Simulation summary

We ran r²SCAN on Sc4Ga2AlBN8 (space group P1, no. 1) (remark: doubtful) and found that its harmonic average of the effective mass of holes over crystal directions is 1.172 m_0.